First-principles data

A C atom (bonded to 3 H and Si; one of 2 alike) of intact adsorbed SiMe2(NMe2)2 on pristine tungsten (110) substrate (0.88 nm⁻² coverage) was studied in PBEsol ΔSCF on r²SCAN+rVV10 geometries (remark: its lab check passed, but had no case like this; at best metastable, as a reacted form is lower), where its core-level C 1s binding energy (from the Fermi level, calibrated to one measured line) equals 284.61 eV.

Within r²SCAN-D4//PBE0-D3(BJ), the gas-phase reaction NbF4(NCO) → NbF4 + NCO (remark: not checked against measurements) is found to have a bond dissociation enthalpy at 298 K of 384.8 kJ/mol.

An O atom (bonded to 3 Zr at 2.08 to 2.17 Å; 4.4 Å into the amorphous ZrO2 from the SiO2/ZrO2 interface nearest the channel's upper face) in a stack of film of ZrO2 on SiO2-covered Si(001) was studied in HSE (remark: one small model of the interface), where its intrinsic-atomic-orbital (IAO) charge of O (ground state) equals -0.81 e.

Interstitial C next to interstitial H in diamond cubic Si in Fd-3m (charge -1, C1 symmetry, local vibrational mode: the 5th highest of 6) was studied in r²SCAN, where its harmonic wavenumber equals 693 cm-1, its harmonic wavenumber (¹³C in place of ¹²C at the defect's C) equals 674 cm-1 and its harmonic wavenumber (³⁰Si in place of ²⁸Si at a Si 1.88 Å from the defect's C) equals 689 cm-1.

Interstitial cobalt diffusion in zinc-blende Si0.5Ge0.5 (an ordered alloy, path: the lowest for long-range travel, charge +1) was studied in GGA-PBEsol (remark: not checked against measurements), where its migration barrier equals 0.49 eV.

Within PBEsol on r²SCAN geometries, vacancy-assisted aluminum migration in cobalt silicide CoSi2 in Fm-3m (substitutional on the Si site, paired with V_Si) (remark: the same calculation in r2SCAN missed its lab check; a structure wasn't relaxed in its final electronic state; a saddle isn't fully relaxed; an upper bound) is found to have an activation energy of diffusion at a fixed vacancy concentration of 1.65 eV.

Within ωB97X-D3(BJ), the transition state of the gas-phase ligand exchange MoH2Cp2 + SiH3N(CH3)2 → MoH(N(CH3)2)Cp2 + SiH4 (on the singlet potential energy surface) is found to have a Si-H distance (forming bond) of 1.62 Å and a Si-H Mayer bond order (forming bond) of 0.67.

Within r²SCAN, an O atom (bonded to 2 In and 2 Ga; 2.50 Å from the defect) at an O vacancy holding one H (charge +1; as H on metal; the missing O was bonded to 1 In and 3 Ga; nearest metals Ga at 2.0 Å, In at 2.3 Å, Ga at 2.4 Å, Ga at 2.9 Å and In at 3.6 Å) in a-In-Ga-O (cation ratio In:Ga = 1:5) (remark: not checked against measurements; a learned potential made the glass; without the cell's charged background, about 0.2 eV higher per unit of positive charge; with the core hole its sign may differ) is found to have an initial-state O 1s binding-energy shift (relative to its element's mean in the defect-free film) of 0.59 eV and an initial-state O 1s binding-energy shift (relative to the same atom without the defect) of 0.18 eV.

the molybdenum cobalt boride MoCo2B4 in Immm (relaxed using the r2SCAN functional, a the shortest axis and c the longest) was studied in HSE, where its mean Fermi velocity equals 5.97 ×10⁵ m/s.

the formation of SiBr3* and CH3* from SiBr3CH3* on (021)-oriented C49-TiSi2 with silicon termination (axis convention a < c < b) was studied in optB88-vdW//rev-vdW-DF2 (remark: not checked against measurements), where its reaction energy (each species adsorbed separately) equals -0.71 eV.

Within r²SCAN, a Ga atom (neighbours O at 1.84, 1.91 and 1.96 Å; H at 1.56 Å; nearest metal Zn at 3.02 Å; 1.56 Å from the defect) at interstitial H (charge -1; as H on metal; nearest metals Ga at 1.6 Å, Zn at 2.5 Å, Zn at 2.8 Å, Ga at 3.1 Å and Ga at 3.2 Å) in amorphous InGaZnO4 (cooled at 270 K/ps) (remark: such values missed their lab check; a learned potential made the glass; usually not the lowest form at this charge) is found to have a quadrupole coupling C_Q of ⁷¹Ga of -29.3 MHz and a field-gradient asymmetry η of 0.18.

Within PBE0-D3(BJ)//ωB97X-D3(BJ), the gas-phase dissociation Sb(SiMe3)3 → Sb(SiMe3)2 + SiMe3 (remark: not checked against measurements) is found to have a bond dissociation energy at 0 K of 2.73 eV.